Simulation summary

reaction Rh(chd)* + O* → Rh* + cyclo[CH(O)CH2CH2CHCHCH]* on Rh(111), chd: 1,3-cyclohexadiene | harmonic transition-state theory on optB88-vdW//rev-vdW-DF2 (remark: the same calculation in rev-vdW-DF2 missed its lab check on barriers; the saddle is only one stage's, and another may be higher; DFT didn't follow the whole path) | log10 of the forward rate constant in s⁻¹ (200 °C, per site at unit coverages) -5.6 | log10 of the forward rate constant in s⁻¹ (300 °C, per site at unit coverages) -2.6 | log10 of the forward rate constant in s⁻¹ (400 °C, per site at unit coverages) -0.5 | log10 of the backward rate constant in s⁻¹ (300 °C, per site at unit coverages) 4.3
surface decomposition of CH3OH* to CH3O* + H* on the Al termination of Al3Ti(110) | harmonic transition-state theory on rev-vdW-DF2 (remark: this method missed its lab check on barriers) | log10 of the forward rate constant in s⁻¹ (200 °C) 9.0 | log10 of the forward rate constant in s⁻¹ (300 °C) 9.7 | log10 of the forward rate constant in s⁻¹ (400 °C) 10.2 | log10 of the backward rate constant in s⁻¹ (300 °C, per site at unit coverages) 1.4 | log10 of the reaction probability per collision from the gas (300 °C) -0.8
the reaction Al(CH3)3* + MoOCl3* → Al(CH3)3Cl* + MoOCl2* on Mo(110) | harmonic transition-state theory on rev-vdW-DF2 (remark: this method missed its lab check on barriers; only an estimate, as no saddle converged) | log10 of the forward rate constant in s⁻¹ (200 °C, per site at unit coverages) 2.5 | log10 of the forward rate constant in s⁻¹ (300 °C, per site at unit coverages) 4.5 | log10 of the forward rate constant in s⁻¹ (400 °C, per site at unit coverages) 5.9
surface step CH2C(CH)O* + O* → CHC(CH)O* + OH* on the (10-15) face of ruthenium | harmonic transition-state theory on r²SCAN+rVV10//rev-vdW-DF2 (remark: the same calculation in rev-vdW-DF2 missed its lab check on barriers) | log10 of the forward rate constant in s⁻¹ (200 °C, per site at unit coverages) -4.6 | log10 of the forward rate constant in s⁻¹ (300 °C, per site at unit coverages) -1.4 | log10 of the forward rate constant in s⁻¹ (400 °C, per site at unit coverages) 0.8 | log10 of the backward rate constant in s⁻¹ (300 °C, per site at unit coverages) 2.3
bond scission of adsorbed SiCl(CH3)3 that gives Si(CH3)3* and Cl* on nickel (111) | harmonic transition-state theory on RPBE//rev-vdW-DF2 (remark: the reactant is unbound in this method, so this means little) | log10 of the forward rate constant in s⁻¹ (200 °C) 0.7 | log10 of the forward rate constant in s⁻¹ (300 °C) 2.7 | log10 of the forward rate constant in s⁻¹ (400 °C) 4.1
the reaction Co(tmeda)Cl2* + SiCl3* → Co(tmeda)Cl* + SiCl4* on Co/Si-terminated CoSi(100), tmeda: tetramethylethylenediamine | harmonic transition-state theory on rev-vdW-DF2 (remark: this method missed its lab check on barriers; the saddle has no imaginary mode on a rigid slab; the barrier may be far too high, as the path may not begin at the reactant's lowest pose) | log10 of the forward rate constant in s⁻¹ (200 °C, per site at unit coverages) -8.3 | log10 of the forward rate constant in s⁻¹ (300 °C, per site at unit coverages) -4.4 | log10 of the forward rate constant in s⁻¹ (400 °C, per site at unit coverages) -1.7 | log10 of the backward rate constant in s⁻¹ (300 °C, per site at unit coverages) 8.1
reaction Ni(Me-amd)* → Ni(CH3NC(CH3)NCH2)* + H* on Al/Ni-terminated NiAl(110), Me-amd: N,N'-dimethylacetamidinate | harmonic transition-state theory on optB88-vdW//rev-vdW-DF2 (remark: the same calculation in rev-vdW-DF2 missed its lab check on barriers) | log10 of the forward rate constant in s⁻¹ (200 °C) 1.0 | log10 of the forward rate constant in s⁻¹ (300 °C) 3.1 | log10 of the forward rate constant in s⁻¹ (400 °C) 4.5 | log10 of the backward rate constant in s⁻¹ (300 °C, per site at unit coverages) 6.5
bond-breaking step that turns adsorbed CH2CHCCH into adsorbed CHCHCCH plus hydrogen adatom on Co/Si-terminated CoSi2(110) | harmonic transition-state theory on r²SCAN+rVV10//rev-vdW-DF2 (remark: the same calculation in rev-vdW-DF2 missed its lab check on barriers) | log10 of the forward rate constant in s⁻¹ (200 °C) 7.6 | log10 of the forward rate constant in s⁻¹ (300 °C) 8.5 | log10 of the forward rate constant in s⁻¹ (400 °C) 9.2 | log10 of the backward rate constant in s⁻¹ (300 °C, per site at unit coverages) 5.2 | log10 of the reaction probability per collision from the gas (300 °C) 0.0
the reaction CH3OH* → CH3O* + H* on Si-terminated TaSi2(10-12) | harmonic transition-state theory on r²SCAN+rVV10//rev-vdW-DF2 (remark: the same calculation in rev-vdW-DF2 missed its lab check on barriers; the surface itself rearranges) | log10 of the forward rate constant in s⁻¹ (200 °C) 9.4 | log10 of the forward rate constant in s⁻¹ (300 °C) 10.1 | log10 of the forward rate constant in s⁻¹ (400 °C) 10.6 | log10 of the backward rate constant in s⁻¹ (300 °C, per site at unit coverages) -1.7 | log10 of the reaction probability per collision from the gas (300 °C) -0.9
bond-breaking step that turns adsorbed C2H2 into adsorbed CHC plus hydrogen adatom on Hf/N-terminated HfN(100) | harmonic transition-state theory on optB88-vdW//rev-vdW-DF2 (remark: the same calculation in rev-vdW-DF2 missed its lab check on barriers; the program warned about an electronic state) | log10 of the forward rate constant in s⁻¹ (200 °C) 4.1 | log10 of the forward rate constant in s⁻¹ (300 °C) 5.7 | log10 of the forward rate constant in s⁻¹ (400 °C) 6.8 | log10 of the backward rate constant in s⁻¹ (300 °C, per site at unit coverages) 4.3
the reaction Ir(MeCp)(cod)* → Ir(cyclo[CCH2CH2CHCHCH2CH2CH])(MeCp)* + H* on Ir(211), cod: 1,5-cyclooctadiene | harmonic transition-state theory on optB88-vdW//rev-vdW-DF2 (remark: the same calculation in rev-vdW-DF2 missed its lab check on barriers) | log10 of the forward rate constant in s⁻¹ (200 °C) 9.5 | log10 of the forward rate constant in s⁻¹ (300 °C) 10.1 | log10 of the forward rate constant in s⁻¹ (400 °C) 10.6 | log10 of the backward rate constant in s⁻¹ (300 °C, per site at unit coverages) -2.9 | log10 of the reaction probability per collision from the gas (300 °C) 0.0
the reaction Al(CH2CHCH2)(N(CH3)2)* → Al(CH2CHCH2)* + N(CH3)2* on Al/Rh-terminated RhAl(110) | harmonic transition-state theory on rev-vdW-DF2 (remark: this method missed its lab check on barriers) | log10 of the forward rate constant in s⁻¹ (200 °C) 3.9 | log10 of the forward rate constant in s⁻¹ (300 °C) 5.6 | log10 of the forward rate constant in s⁻¹ (400 °C) 6.8 | log10 of the backward rate constant in s⁻¹ (300 °C, per site at unit coverages) 10.4
the reaction CCHCHCHC* → CHCHC* + CHC* on Al-terminated γ-TiAl(110) | harmonic transition-state theory on r²SCAN+rVV10//rev-vdW-DF2 (remark: the same calculation in rev-vdW-DF2 missed its lab check on barriers; a much lower path may exist; the slab's lower magnetic state isn't used) | log10 of the forward rate constant in s⁻¹ (200 °C) -3.0 | log10 of the forward rate constant in s⁻¹ (300 °C) -0.3 | log10 of the forward rate constant in s⁻¹ (400 °C) 1.6 | log10 of the backward rate constant in s⁻¹ (300 °C, per site at unit coverages) 3.0
bond scission of adsorbed HCN that gives CH* and N* on tungsten (110) | harmonic transition-state theory on RPBE//rev-vdW-DF2 | log10 of the forward rate constant in s⁻¹ (200 °C) 3.2 | log10 of the forward rate constant in s⁻¹ (300 °C) 5.0 | log10 of the forward rate constant in s⁻¹ (400 °C) 6.2 | log10 of the backward rate constant in s⁻¹ (300 °C, per site at unit coverages) -3.0 | log10 of the reaction probability per collision from the gas (300 °C) 0.0
surface decomposition of CNH2* to CNH* + H* on the Si termination of Mo3Si(110) | harmonic transition-state theory on rev-vdW-DF2 (remark: this method missed its lab check on barriers) | log10 of the forward rate constant in s⁻¹ (200 °C) 3.6 | log10 of the forward rate constant in s⁻¹ (300 °C) 5.3 | log10 of the forward rate constant in s⁻¹ (400 °C) 6.5 | log10 of the backward rate constant in s⁻¹ (300 °C, per site at unit coverages) 6.2
reaction acac* → CH3CCHC(CH3)O* + O* on Al-terminated RuAl(100), acac: acetylacetonate | harmonic transition-state theory on r²SCAN+rVV10//rev-vdW-DF2 (remark: the same calculation in rev-vdW-DF2 missed its lab check on barriers) | log10 of the forward rate constant in s⁻¹ (200 °C) 6.5 | log10 of the forward rate constant in s⁻¹ (300 °C) 7.7 | log10 of the forward rate constant in s⁻¹ (400 °C) 8.6 | log10 of the backward rate constant in s⁻¹ (300 °C, per site at unit coverages) 7.2
reaction Ru(CH3C(CH)C(CH2)CH3)(CO)3* → Ru(CO)3* + CH3C(CH)C(CH2)CH3* on Ru/Si-terminated CsCl-type RuSi(110) | harmonic transition-state theory on r²SCAN+rVV10//rev-vdW-DF2 (remark: the same calculation in rev-vdW-DF2 missed its lab check on barriers; the barrier may be too low, as DFT didn't follow the whole path) | log10 of the forward rate constant in s⁻¹ (200 °C) 7.5 | log10 of the forward rate constant in s⁻¹ (300 °C) 8.5 | log10 of the forward rate constant in s⁻¹ (400 °C) 9.1 | log10 of the backward rate constant in s⁻¹ (300 °C, per site at unit coverages) 5.1
bond-breaking step that turns adsorbed CH3C(NH)NH2 into adsorbed CH3C(N)NH2 plus hydrogen adatom on Al/Co-terminated CoAl(110) | harmonic transition-state theory on optB88-vdW//rev-vdW-DF2 (remark: the same calculation in rev-vdW-DF2 missed its lab check on barriers) | log10 of the forward rate constant in s⁻¹ (200 °C) 9.7 | log10 of the forward rate constant in s⁻¹ (300 °C) 10.3 | log10 of the forward rate constant in s⁻¹ (400 °C) 10.8 | log10 of the backward rate constant in s⁻¹ (300 °C, per site at unit coverages) 0.9 | log10 of the reaction probability per collision from the gas (300 °C) 0.0
the reaction cyclo[CH(SiCl3)CHCHCHCH]* → (Cp)* + SiCl3* on Si-terminated C54-TiSi2(111) | harmonic transition-state theory on RPBE//rev-vdW-DF2 (remark: a lower path, on which other bonds change too, may exist; the reactant is unbound in this method, so this means little) | log10 of the forward rate constant in s⁻¹ (200 °C) -2.5 | log10 of the forward rate constant in s⁻¹ (300 °C) 0.2 | log10 of the forward rate constant in s⁻¹ (400 °C) 2.1
the reaction N(CH3)2* → CH3NCH2* + H* on Mo/N-terminated β-Mo2N(001) | harmonic transition-state theory on RPBE//rev-vdW-DF2 | log10 of the forward rate constant in s⁻¹ (200 °C) 6.7 | log10 of the forward rate constant in s⁻¹ (300 °C) 7.7 | log10 of the forward rate constant in s⁻¹ (400 °C) 8.4 | log10 of the backward rate constant in s⁻¹ (300 °C, per site at unit coverages) 2.9
AlH3I* + TaI4* -> TaHI4* + AlH2I* on Al-terminated Al3Ta (110) | harmonic transition-state theory on RPBE//rev-vdW-DF2 | log10 of the forward rate constant in s⁻¹ (200 °C, per site at unit coverages) 2.4 | log10 of the forward rate constant in s⁻¹ (300 °C, per site at unit coverages) 4.3 | log10 of the forward rate constant in s⁻¹ (400 °C, per site at unit coverages) 5.6 | log10 of the backward rate constant in s⁻¹ (300 °C, per site at unit coverages) 4.3
the reaction N(CH3)2* + O* → CH3NCH2* + OH* on Cu(111) | harmonic transition-state theory on RPBE//rev-vdW-DF2 | log10 of the forward rate constant in s⁻¹ (200 °C, per site at unit coverages) 7.2 | log10 of the forward rate constant in s⁻¹ (300 °C, per site at unit coverages) 8.3 | log10 of the forward rate constant in s⁻¹ (400 °C, per site at unit coverages) 9.1 | log10 of the backward rate constant in s⁻¹ (300 °C, per site at unit coverages) 2.2
surface decomposition of COH* to CO* + H* on the Si termination of NiSi2(111) | harmonic transition-state theory on rev-vdW-DF2 (remark: this method missed its lab check on barriers) | log10 of the forward rate constant in s⁻¹ (200 °C) 8.9 | log10 of the forward rate constant in s⁻¹ (300 °C) 9.6 | log10 of the forward rate constant in s⁻¹ (400 °C) 10.1 | log10 of the backward rate constant in s⁻¹ (300 °C, per site at unit coverages) 1.8
MoO(OH)Br2* dissociation to MoO2Br2* + H* over the hexagonal MoSi2(10-11) surface with Si termination | harmonic transition-state theory on r²SCAN+rVV10//rev-vdW-DF2 (remark: the same calculation in rev-vdW-DF2 missed its lab check on barriers) | log10 of the forward rate constant in s⁻¹ (200 °C) 8.1 | log10 of the forward rate constant in s⁻¹ (300 °C) 8.9 | log10 of the forward rate constant in s⁻¹ (400 °C) 9.5 | log10 of the backward rate constant in s⁻¹ (300 °C, per site at unit coverages) 1.8